Simulation summary

At the r²SCAN level, Zn$_3$Au$_8$Ag$_2$ (Cmmm, no. 65) shows an imaginary part of the interband dielectric function at 3 eV of 5.8 and an imaginary part of the interband dielectric function at 5 eV of 4.5.